We ran DFT (r2SCAN) on tetragonal (P42/nmc) Hf₀.₅Zr₀.₅O₂:Al with Al at a cation-site fraction of 6.25% and compensating V_O at an O-site fraction of 1.56% (in-plane cell vectors of the polar phase's (001) plane scaled by -1% biaxial strain, own orientation of lowest energy, one special quasi-random Hf₁₅Zr₁₅Al₂O₆₃ cell) (remark: not checked against measurements) and found that its shortest edge of the pseudocubic cell is 4.980 Å, its middle edge of the pseudocubic cell is 5.100 Å and its longest edge of the pseudocubic cell is 5.208 Å.

When Al-substituted Pbca ZrO₂ (antipolar orthorhombic), Al/(all cations) = 12.5%, compensating O vacancy site fraction = 3.12% (zero pressure, one Zr₂₈Al₄O₆₂ SQS) is calculated with DFT-LDA (remark: not checked against measurements), the shortest edge of the pseudocubic cell is 4.970 Å, the middle edge of the pseudocubic cell is 5.012 Å and the longest edge of the pseudocubic cell is 5.128 Å.

We ran DFT (PBEsol) on P21/c Hf₀.₅Zr₀.₅O₂ with 3.12% of the cations replaced by Mg, charge-balanced by O vacancies at 1.56% site concentration (in-plane cell vectors of the polar phase's (111) plane scaled by -1% biaxial strain, own orientation of lowest energy, one special quasi-random Zr₁₆Hf₁₅MgO₆₃ cell) (remark: not checked against measurements; the monoclinic phase is strongly distorted) and found that its shortest edge of the pseudocubic cell is 5.053 Å, its middle edge of the pseudocubic cell is 5.161 Å and its longest edge of the pseudocubic cell is 5.359 Å.

We ran DFT (r2SCAN) on tetragonal (P42/nmc) Hf0.5Zr0.5O2 with Al on 3.12% of the cation sites, Y on 3.12% of the cation sites and compensating vacancies on 1.56% of the O sites (stress-free, one quasi-random Hf15Zr15AlYO63 cell) (remark: not checked against measurements) and found that its shortest edge of the pseudocubic cell is 5.085 Å, its middle edge of the pseudocubic cell is 5.087 Å and its longest edge of the pseudocubic cell is 5.205 Å.

When HfO₂:Ti (12.5 cat%) in the monoclinic P21/c phase (in-plane cell vectors of the polar phase's (111) plane scaled by 0% biaxial strain, own orientation of lowest energy, one special quasi-random Hf₂₈Ti₄O₆₄ cell) is calculated with DFT (PBEsol) (remark: not checked against measurements), the shortest edge of the pseudocubic cell is 5.016 Å, the middle edge of the pseudocubic cell is 5.121 Å and the longest edge of the pseudocubic cell is 5.366 Å.

We ran r2SCAN+rVV10 on antipolar Pbca-Hf₀.₅Zr₀.₅O₂ with 6.25% of the host cations replaced by cerium (in-plane cell vectors of the polar phase's (001) plane scaled by -3% biaxial strain, own orientation of lowest energy, one special quasi-random Hf₁₅Zr₁₅Ce₂O₆₄ cell) (remark: not checked against measurements) and found that its shortest edge of the pseudocubic cell is 4.915 Å, its middle edge of the pseudocubic cell is 5.112 Å and its longest edge of the pseudocubic cell is 5.306 Å.

When ZrO₂ in the antipolar Pbca structure, dual-substituted on the cation sublattice with 6.25% Lu and 6.25% Nb (zero pressure, one Zr₂₈Lu₂Nb₂O₆₄ SQS) is calculated with DFT-LDA (remark: not checked against measurements), the shortest edge of the pseudocubic cell is 4.985 Å, the middle edge of the pseudocubic cell is 5.032 Å and the longest edge of the pseudocubic cell is 5.208 Å.

When tetragonal (P42/nmc) ZrO₂:Ga with Ga at a cation-site fraction of 6.25% and compensating V_O at an O-site fraction of 1.56% (in-plane cell vectors of the polar phase's (111) plane scaled by +2% biaxial strain, own orientation of lowest energy, one special quasi-random Zr₃₀Ga₂O₆₃ cell) is calculated with DFT (r2SCAN) (remark: not checked against measurements; the tetragonal cell is distorted, and is tetragonal only on average), the shortest edge of the pseudocubic cell is 5.112 Å, the middle edge of the pseudocubic cell is 5.118 Å and the longest edge of the pseudocubic cell is 5.263 Å.

We ran DFT (r2SCAN) on P21/c Hf₀.₅Zr₀.₅O₂ with 3.12% of the cations replaced by Zn, charge-balanced by O vacancies at 1.56% site concentration (in-plane cell vectors of the polar phase's (111) plane scaled by -2% biaxial strain, own orientation of lowest energy, one special quasi-random Zr₁₆Hf₁₅ZnO₆₃ cell) (remark: not checked against measurements; the monoclinic phase is strongly distorted) and found that its shortest edge of the pseudocubic cell is 5.056 Å, its middle edge of the pseudocubic cell is 5.166 Å and its longest edge of the pseudocubic cell is 5.362 Å.

We ran r2SCAN+rVV10 on (La, Nb) co-doped monoclinic ZrO₂ (P21/c) with 12.5% La and 12.5% Nb on the cation sites (zero pressure, one Zr₂₄La₄Nb₄O₆₄ SQS) (remark: not checked against measurements) and found that its shortest edge of the pseudocubic cell is 5.169 Å, its middle edge of the pseudocubic cell is 5.287 Å and its longest edge of the pseudocubic cell is 5.301 Å.

We ran DFT (r2SCAN) on Hf₀.₂₅Zr₀.₇₅O₂:Ge (3.12 cat%) in the monoclinic P21/c phase (zero pressure, one Zr₂₄Hf₇GeO₆₄ SQS) (remark: not checked against measurements) and found that its shortest edge of the pseudocubic cell is 5.138 Å, its middle edge of the pseudocubic cell is 5.186 Å and its longest edge of the pseudocubic cell is 5.341 Å.

We ran r2SCAN+rVV10 on Y-substituted Pbca Hf₀.₅Zr₀.₅O₂ (antipolar orthorhombic), Y/(all cations) = 6.25%, compensating O vacancy site fraction = 1.56% (zero pressure, one Hf₁₅Zr₁₅Y₂O₆₃ SQS) and found that its shortest edge of the pseudocubic cell is 5.029 Å, its middle edge of the pseudocubic cell is 5.094 Å and its longest edge of the pseudocubic cell is 5.252 Å.

When tetragonal Hf₀.₅Zr₀.₅O₂ (P42/nmc) whose O sites are 4.69% vacant, uncompensated (zero pressure, one Hf₁₆Zr₁₆O₆₁ SQS) is calculated with DFT (PBEsol) (remark: not checked against measurements), the shortest edge of the pseudocubic cell is 5.048 Å, the middle edge of the pseudocubic cell is 5.049 Å and the longest edge of the pseudocubic cell is 5.155 Å.

When tetragonal (P42/nmc) Hf₀.₅Zr₀.₅O₂ co-doped with Al on 6.25% and Ce on 3.12% of the cation sites, with compensating vacancies on 1.56% of the O sites (zero pressure, one Zr₁₅Hf₁₄Al₂CeO₆₃ SQS) is calculated with DFT (PBEsol) (remark: not checked against measurements; the tetragonal cell is distorted, and is tetragonal only on average), the shortest edge of the pseudocubic cell is 5.060 Å, the middle edge of the pseudocubic cell is 5.077 Å and the longest edge of the pseudocubic cell is 5.186 Å.

When Ca-substituted Pbca Hf₀.₅Zr₀.₅O₂ (antipolar orthorhombic), Ca/(all cations) = 3.12%, compensating O vacancy site fraction = 1.56% (in-plane cell vectors of the polar phase's (001) plane scaled by +2% biaxial strain, own orientation of lowest energy, one special quasi-random Zr₁₆Hf₁₅CaO₆₃ cell) is calculated with DFT (PBEsol) (remark: not checked against measurements), the shortest edge of the pseudocubic cell is 4.940 Å, the middle edge of the pseudocubic cell is 5.140 Å and the longest edge of the pseudocubic cell is 5.350 Å.

We ran DFT (PBEsol) on Sm-substituted Pbca Hf₀.₅Zr₀.₅O₂ (antipolar orthorhombic), Sm/(all cations) = 6.25%, compensating O vacancy site fraction = 1.56% (zero pressure, one Hf₁₅Zr₁₅Sm₂O₆₃ SQS) (remark: not checked against measurements) and found that its shortest edge of the pseudocubic cell is 5.029 Å, its middle edge of the pseudocubic cell is 5.093 Å and its longest edge of the pseudocubic cell is 5.253 Å.

When P21/c ZrO₂ with 3.12% of the cations replaced by Mg, charge-balanced by O vacancies at 1.56% site concentration (in-plane cell vectors of the polar phase's (001) plane scaled by +2% biaxial strain, own orientation of lowest energy, one special quasi-random Zr₃₁MgO₆₃ cell) is calculated with DFT-LDA (remark: not checked against measurements), the shortest edge of the pseudocubic cell is 5.108 Å, the middle edge of the pseudocubic cell is 5.115 Å and the longest edge of the pseudocubic cell is 5.307 Å.

We ran DFT (r2SCAN) on HfO₂:Si (6.25 cat%) in the monoclinic P21/c phase (in-plane cell vectors of the polar phase's (001) plane scaled by -1% biaxial strain, own orientation of lowest energy, one special quasi-random Hf₃₀Si₂O₆₄ cell) (remark: not checked against measurements; the monoclinic phase is strongly distorted) and found that its shortest edge of the pseudocubic cell is 4.947 Å, its middle edge of the pseudocubic cell is 5.245 Å and its longest edge of the pseudocubic cell is 5.383 Å.

When tetragonal (P42/nmc) HfO₂:Ca with Ca at a cation-site fraction of 6.25% and compensating V_O at an O-site fraction of 3.12% (zero pressure, one Hf₃₀Ca₂O₆₂ SQS) is calculated with r2SCAN+rVV10 (remark: not checked against measurements; the tetragonal cell is distorted, and is tetragonal only on average), the shortest edge of the pseudocubic cell is 5.089 Å, the middle edge of the pseudocubic cell is 5.090 Å and the longest edge of the pseudocubic cell is 5.130 Å.

We ran DFT (PBEsol) on polar orthorhombic (Pca21) HfO2 (clamped to the polar phase's (011) plane at +1% biaxial strain, in its own lowest orientation) (remark: not checked against measurements) and found that its shortest edge of the pseudocubic cell is 5.019 Å, its middle edge of the pseudocubic cell is 5.049 Å and its longest edge of the pseudocubic cell is 5.281 Å.

When monoclinic HfO₂ of space group P21/c doped with Al at a 12.5% cation-site fraction and F at a 6.25% anion-site fraction (zero pressure, one Hf₂₈Al₄O₆₀F₄ SQS) is calculated with DFT (PBEsol) (remark: not checked against measurements), the shortest edge of the pseudocubic cell is 5.061 Å, the middle edge of the pseudocubic cell is 5.101 Å and the longest edge of the pseudocubic cell is 5.303 Å.

When antipolar orthorhombic (Pbca) ZrO2 with La on 6.25% of the cation sites, Ga on 6.25% of the cation sites and compensating vacancies on 3.12% of the O sites (stress-free, one quasi-random Zr28La2Ga2O62 cell) is calculated with DFT (PBEsol) (remark: not checked against measurements), the shortest edge of the pseudocubic cell is 5.067 Å, the middle edge of the pseudocubic cell is 5.122 Å and the longest edge of the pseudocubic cell is 5.217 Å.

When P21/c ZrO₂ with 6.25% of the cations replaced by In, charge-balanced by O vacancies at 1.56% site concentration (in-plane cell vectors of the polar phase's (001) plane scaled by -2% biaxial strain, own orientation of lowest energy, one special quasi-random Zr₃₀In₂O₆₃ cell) is calculated with DFT (PBEsol) (remark: not checked against measurements), the shortest edge of the pseudocubic cell is 4.959 Å, the middle edge of the pseudocubic cell is 5.152 Å and the longest edge of the pseudocubic cell is 5.385 Å.

We ran DFT (r2SCAN) on non-polar orthorhombic (Pbcn) HfO2 with Ba on 3.12% of the cation sites and compensating vacancies on 1.56% of the O sites (clamped to the polar phase's (001) plane at +1% biaxial strain, in its own lowest orientation, one quasi-random Hf31BaO63 cell) (remark: not checked against measurements) and found that its shortest edge of the pseudocubic cell is 5.083 Å, its middle edge of the pseudocubic cell is 5.322 Å and its longest edge of the pseudocubic cell is 5.598 Å.

When monoclinic ZrO₂ of space group P21/c doped with Sc at a 12.5% cation-site fraction and F at a 6.25% anion-site fraction (zero pressure, one Zr₂₈Sc₄O₆₀F₄ SQS) is calculated with DFT (PBEsol) (remark: not checked against measurements), the shortest edge of the pseudocubic cell is 5.138 Å, the middle edge of the pseudocubic cell is 5.187 Å and the longest edge of the pseudocubic cell is 5.306 Å.

We ran hybrid DFT (HSE06) on P42/nmc tetragonal ZrO₂ containing 12.5% yttrium and 12.5% tantalum on the metal sites (zero pressure, one Zr₂₄Y₄Ta₄O₆₄ SQS) (remark: not checked against measurements) and found that its shortest edge of the pseudocubic cell is 5.102 Å, its middle edge of the pseudocubic cell is 5.116 Å and its longest edge of the pseudocubic cell is 5.198 Å.

When Mn:HfO₂ in the non-polar Pbcn phase, with Mn on 3.12% of cation sites and compensating V_O on 1.56% of O sites (zero pressure, one Hf₃₁MnO₆₃ SQS) is calculated with DFT-LDA (remark: not checked against measurements), the shortest edge of the pseudocubic cell is 4.891 Å, the middle edge of the pseudocubic cell is 5.146 Å and the longest edge of the pseudocubic cell is 5.621 Å.

When the antipolar Pbca phase of Hf₀.₅Zr₀.₅O₂ with 3.12% cation-site Al and 1.56% anion-site F substitution (zero pressure, one Zr₁₆Hf₁₅AlO₆₃F SQS) is calculated with DFT (r2SCAN) (remark: not checked against measurements), the shortest edge of the pseudocubic cell is 5.019 Å, the middle edge of the pseudocubic cell is 5.075 Å and the longest edge of the pseudocubic cell is 5.242 Å.

When Hf₀.₅Zr₀.₅O₂ in the antipolar Pbca structure, dual-substituted on the cation sublattice with 12.5% Ga and 12.5% Ta (zero pressure, one Hf₁₂Zr₁₂Ga₄Ta₄O₆₄ SQS) is calculated with DFT (PBEsol) (remark: not checked against measurements), the shortest edge of the pseudocubic cell is 4.957 Å, the middle edge of the pseudocubic cell is 5.021 Å and the longest edge of the pseudocubic cell is 5.185 Å.

When P21/c Hf₀.₂₅Zr₀.₇₅O₂ with 3.12% of the cations replaced by Ca, charge-balanced by O vacancies at 1.56% site concentration (zero pressure, one Zr₂₄Hf₇CaO₆₃ SQS) is calculated with DFT (PBEsol) (remark: not checked against measurements), the shortest edge of the pseudocubic cell is 5.134 Å, the middle edge of the pseudocubic cell is 5.203 Å and the longest edge of the pseudocubic cell is 5.304 Å.

We ran DFT (r2SCAN) on monoclinic (P21/c) ZrO2 with Si on 12.5% of the cation sites, with the dopants filling adjacent cation planes in turn, normal to the polar phase's c axis (stress-free, Zr28Si4O64 cell) (remark: not checked against measurements; the monoclinic phase is strongly distorted) and found that its shortest edge of the pseudocubic cell is 5.036 Å, its middle edge of the pseudocubic cell is 5.152 Å and its longest edge of the pseudocubic cell is 5.394 Å.

We ran DFT (r2SCAN) on tetragonal (P42/nmc) ZrO2 with Al on 12.5% of the cation sites and compensating vacancies on 3.12% of the O sites, with the dopants filling adjacent cation planes in turn, normal to the polar phase's b axis (stress-free, Zr28Al4O62 cell) (remark: not checked against measurements) and found that its shortest edge of the pseudocubic cell is 5.039 Å, its middle edge of the pseudocubic cell is 5.084 Å and its longest edge of the pseudocubic cell is 5.159 Å.